Task: estimate the r²SCAN+SOC result for an arsenic-on-phosphorus substitution (next to 4 Sc, 4 Ti and 1 Zr) in Ti2ZrScP2 [I4mm] (1 in 10).
Answer: N(E) within ~0.4 eV of EF 0.701 states/eV per atom

Q: What does r²SCAN+rVV10 give for Al2ZnNi5 [Cmmm]?
A: The N(E) within ~0.4 eV of EF is 0.422 states/eV per atom.

Task: estimate the vdW-DF3-opt2 result for As substituting for Cu in L12 AuCu3 [Pm-3m] (1 in 24).
Answer: N(E) within ~0.4 eV of EF 0.318 states/eV per atom

Task: estimate the r²SCAN+rVV10 result for a titanium-on-hafnium substitution in Pd9NbHf2 [P4/mmm] (1 in 4).
Answer: N(E) within ~0.4 eV of EF 0.544 states/eV per atom, electron spin polarization in an energy window around EF 47.77 %, cell spin magnetic moment 2.547 μ_B and largest single-site spin moment (m_max) 0.820 μ_B

Q: What does WC give for La3CrO [Pm-3m]?
A: The N(E) within ~0.4 eV of EF is 1.026 states/eV per atom, the electron spin polarization in an energy window around EF is 7.34 % and the largest single-site spin moment (m_max) is 4.329 μ_B.

Q: What does HSEsol give for a tin-on-indium substitution in InMg7 [Fm-3m] (1 in 8)?
A: The N(E) within ~0.4 eV of EF is 0.357 states/eV per atom.

Q: What does r²SCAN+rVV10 give for ZnFeO3 [R-3]?
A: The N(E) within ~0.4 eV of EF is 0.327 states/eV per atom, the electron spin polarization in an energy window around EF is 95.40 % and the largest single-site spin moment (m_max) is 3.376 μ_B.

Q: What does MS1 give for a neutral niobium interstitial in NbCa6O8 [I4/mmm] (30-atom cell)?
A: The N(E) within ~0.4 eV of EF is 0.308 states/eV per atom.